Within r2SCAN on HSE06 geometries, an In–Cd defect pair (In_Ga–Cd_Ga) in GaN (charge +1, spin 1, about C1 symmetry, nucleus: N with 3 Ga at 1.93 to 1.95 Å and 1 Cd at 2.20 Å, 3.54 Å from the atom with the most spin) (remark: in a test radical the isotropic part was over 25% off the all-electron value) is found to have an isotropic ¹⁴N hfcc of 7.80 MHz and an axial part b of the ¹⁴N hyperfine interaction (A∥ = a_iso + 2b) of 5.49 MHz.

The etch step (*Ge)2(*GeH)Ge(NH2) + HCl(g) → (*Ge)2GeCl(NH2) + *GeH2 (HCl breaking the Ge-Ge dimer bond) on (100) germanium with a 2×1 dimer reconstruction and every dimer atom singly H-terminated (1.28 nm² surface cell) was studied in r2SCAN+rVV10, where its ZPE correction to the transition-state energy relative to the separated reactants equals -0.03 eV and its ΔZPE of reaction, from isolated reactants to product equals 0.06 eV.

Within ωB97M(2) with measured sublimation enthalpies, the reaction Ru(cymene)(tmm)(g) + 14 HCHO(g) → Ru(s) + 7 C2H2(g) + 14 CO(g) + 17 H2(g) (cymene: p-cymene, tmm: trimethylenemethane) (remark: the same calculation in ωB97M-V missed its lab check) is found to have an enthalpy of reaction at 298 K of 15.86 eV.

Within r²SCAN, a P self-interstitial in InP (charge -1, C2 symmetry, local vibrational mode: the 4th highest of 4 found about its light atoms, in a phonon gap) (remark: may depend on the cell's size and k-points) is found to have a proportion of the vibrational mode's kinetic energy localised on the phosphorus of the defect of 0.31, a proportion of the vibrational mode's kinetic energy localised on one phosphorus atom 2.17 Å from the defect's phosphorus of 0.30, a fractional contribution of a nearby indium atom to the kinetic energy of the mode (greater of 2 such contributions) of 0.08, a fraction of the mode's kinetic energy on one In atom 2.44 Å from the defect P atom of 0.07, a fraction of the mode's kinetic energy on one In atom 2.49 Å from the defect P atom of 0.07 and a fractional contribution of a nearby indium atom to the kinetic energy of the mode (lesser of 2 such contributions) of 0.07.

Within PBEsol on HSE06 geometries, a Cl–B defect pair (Cl_C–B_C) in 4H-SiC (4H polytype, charge +1, spin 1/2, on the hexagonal site of C and the quasi-cubic site of C, about Cs symmetry, nucleus: C with 4 Si at 1.83 to 1.91 Å, 1.83 Å from the atom with the most spin, mean of 2 alike) is found to have an isotropic ¹³C hyperfine coupling constant of 29.8 MHz, a dipolar ¹³C hyperfine coupling constant T (A∥ = a_iso + 2T) of 1.90 MHz and a net unpaired spin inside the atomic Voronoi polyhedron of 0.032 electrons.

Within r²SCAN, interstitial N in wurtzite AlN (P63mc) (net spin 1 μB at charge 0 and 0 μB at charge -1) (remark: other motions may carry the capture; such barriers missed their lab check, and real ones can be far lower) is found to have a Marcus barrier for conduction-band electron capture by the 0 charge state of 0.51 eV.

Within r2SCAN+rVV10, isolated In(ads) at step B (triangular microfacet) of Zn(0001) is found to have a shortest distance to an Zn atom at the bottom of the step of 2.88 Å, a Bader charge at the step's foot of 0.24 e and a magnitude of the Hirshfeld spin moment at the step's foot of 0.00 μB.

Within ωB97X-D3(BJ), the PtClF5···TiCl3F product complex formed by gas-phase ligand exchange between PtF6 and TiCl4 (2S+1 = 3) is found to have a Ti-F internuclear distance for the bond formed in going from reactants to products of 1.72 Å and a Mayer bond index of the Ti-F bond that the reaction creates of 1.12.

Os on Ti's site in Ti5Si3 (P63/mcm) (the lowest of the inequivalent sites) was studied in r²SCAN, where its μ(Os) equals 0 μB, its relaxation volume equals -5.7 Å3, its minimum Os-Ti distance equals 2.55 Å and its minimum Os-Si distance equals 2.57 Å.

the aqueous conversion of [Ba(C2H3O2)(H2O)8]⁺ (tricapped trigonal prismatic, singlet, ligand bound by 1 carboxyl O) to [Ba(C2H3O2)(H2O)7]⁺ (tricapped trigonal prismatic, singlet, ligand bound by 2 carboxyl O) (balanced by liquid water; ligand, in any protonation state: acetate) was studied in PBE0-D3(BJ)/SMD//B3LYP-D4 with no outer waters (remark: not checked against measurements), where its standard Gibbs energy change at 25 °C equals -4.3 kJ/mol.

the 8-formula-unit BaTiO3 perovskite supercell with 4 Bi substituted for Ba and 4 Sc for Ti (disorder modeled by one SQS, zero external stress, Cc space group, a ≤ b ≤ c in pseudocubic notation) was studied in GGA-PBEsol (remark: not checked against measurements), where its a-axis lattice constant equals 3.989 Å, its b-axis length equals 3.989 Å, its cell parameter along the c axis equals 4.203 Å, its V/f.u. equals 66.89 Å3, its mean bridging-anion bond angle between neighbouring octahedra equals 162.7 degrees and its maximum angular distortion of the unit cell from 90° equals 0.5 degrees.

Within ωB97M-V without VV10//ωB97X-D3(BJ), gaseous PH(NEtMe)2 (name: bis(ethylmethylamino)phosphine) is found to have a total dipole moment of 1.83 D.